First-principles data

## InGa5As6 [P-4m2], neutral Ga vacancy (V_Ga) (site 3 of 3), supercell size: 24 atoms, reference: pure elements
PBEsol results
defect formation energy: 3.2 eV

## HgTlCl (100) surface [P4/nmm], 6.5-Å-thick slab
HSE06 results
electron affinity: 3.2 eV